With GGA-PBEsol, we obtain for InCu6Ag (P-6m2) a D(E) averaged from about 0.2 eV below to about 0.2 eV above EF of 0.243 states/eV per atom, a polycrystalline shear modulus in the Voigt-Reuss-Hill approximation of 46.15 GPa, an E_VRH of 124.8 GPa, an elastic tensor component C11 of 200.4 GPa, an elastic tensor component C12 of 123.8 GPa and an elastic tensor component C13 of 90.61 GPa.
With HISS, we obtain for CdZn2S2Se (C222) (+1% biaxial strain in the (001) plane) a mean atomic volume of 20.3 Å³ per atom.
Calculations on Zr4Hf2B3C (C2) with PET-OMAD-S (machine-learned potential) yield a polycrystalline shear modulus in the Voigt-Reuss-Hill approximation of 70.62 GPa, an E_VRH of 177.4 GPa, a frequency of the highest optical mode at Γ in the computed cell of 556.9 cm^-1, a mixing energy relative to HfZr2C2 and HfZr2B2 in the Immm structure of 5.086 meV atom⁻¹, a Poisson's ratio from the Hill-averaged bulk and shear moduli of 0.256 and a longitudinal wave velocity of the polycrystalline aggregate of 5.251 km/s.
Calculations on Nb3HfC2N2 (P3m1) with MACE-MPA-0 (machine-learned potential) yield a mean atomic volume of 11.6 Å³ per atom.
Calculations on Nb4C3N (Cmmm) with DFT-LDA yield a D(E) averaged from about 0.2 eV below to about 0.2 eV above EF of 0.308 states/eV per atom.
Calculations on AlY2 (I4/mcm) with r2SCAN+rVV10+SOC yield a mean atomic volume of 28.0 Å³ per atom.
With MACE-MPA-0 (machine-learned potential), we obtain for Ni4CdSc (F-43m) (-2% [001] uniaxial strain) (remark: without LO-TO splitting) a highest phonon wavenumber at q = 0 (without LO–TO splitting) of 283 cm^-1.
Calculations on Zr2SSeTe2 (P3m1) (-0.8% [11-20] uniaxial strain) with rVV10 yield a D(E) averaged from about 0.2 eV below to about 0.2 eV above EF of 0.504 states/eV per atom, an energy relative to the unstrained structure of 0.328 meV atom⁻¹ and a longitudinal stress in uniaxial tension (+) or compression (−) of -0.317 GPa.
Calculations on TaAsO5 (P4/nmm) with GGA-PBEsol yield a static dielectric constant ε0 of 18.5.
With GGA-PBEsol, we obtain for Ca3YLu2Ni6 (Cmmm) (on the lattice of Ca3YLu2Rh6) a D(E) averaged from about 0.4 eV below to about 0.4 eV above EF of 0.597 states/eV per atom.
Calculations on PbSn5As6 (Cm) with r2SCAN+rVV10 yield a formation energy per atom of -0.04 eV atom⁻¹.
With HSE, we obtain for AlB2-type CrB2 (P6/mmm) (remark: without LO-TO splitting) a highest phonon wavenumber at q = 0 (without LO–TO splitting) of 920 cm^-1.